## Nb2P3 in Cmcm
PBEsol+DMFT results
largest long-lived d-shell local moment in the paramagnetic state: 0.080 Bohr magnetons
largest instantaneous d-shell magnetic moment: 1.717 Bohr magnetons
quasiparticle mass enhancement factor m*/mb: 1.064